Computed values

Within r2SCAN+D3(BJ), SnSiO<sub>4</sub> (P6<sub>3</sub>, No. 173) is found to have an energy of formation of -2.2 eV/atom.
Within r2SCAN+rVV10, CdHgS2 (Pmc21) is found to have an energy of formation of -0.5 eV/atom.
Within WC, Ba<sub>2</sub>OTe (P4/nmm, No. 129) (remark: doubtful: it includes the strain energy of another functional's geometry) is found to have an energy of formation of -2.2 eV/atom.
Ta<sub>3</sub>VN<sub>2</sub> (tantalum vanadium nitride) (P3m1, No. 156) was studied in AM05, where its energy of formation equals -1.0 eV/atom.
Within DFT-PBEsol, Fr<sub>4</sub>Na<sub>4</sub>TeSe<sub>3</sub> (I4mm, No. 107) is found to have an energy of formation of -1.0 eV/atom.
BaIrRhC<sub>2</sub> (barium iridium rhodium carbide) (I-4m2, No. 119) was studied in LAK, where its energy of formation equals 0.1 eV/atom.
Within MACE-MPA-0+D3(BJ) (machine-learned potential), ZrSn<sub>2</sub>S<sub>2</sub>Se<sub>4</sub> (P3m1, No. 156) is found to have an energy of formation of -0.8 eV/atom.
Within DFT-HSE06, Ba<sub>2</sub>LuVO<sub>6</sub> (barium lutetium vanadium oxide) (Fm-3m, No. 225) is found to have an energy of formation of -3.0 eV/atom.
InGa<sub>3</sub>N<sub>3</sub>As (Cm, No. 8) was studied in DFT-r2SCAN, where its energy of formation equals -0.1 eV/atom.
ZrSiO<sub>4</sub> (zirconium silicate) (F-43m, No. 216) was studied in SevenNet-l3i5 (machine-learned potential), where its energy of formation equals -3.0 eV/atom. In experiments on ZrSiO4 (zircon, I41/amd), the formation enthalpy is -2033.4 kJ/mol, or -3.5125 eV/atom (298 K).
Within DFT-HSE06, Ag<sub>2</sub>AsGaO<sub>4</sub> (P-3m1, No. 164) is found to have an energy of formation of -0.8 eV/atom.
Within DFT-r2SCAN, CdGaF<sub>6</sub> (cadmium gallium fluoride) (R-3, No. 148) is found to have an energy of formation of -2.3 eV/atom.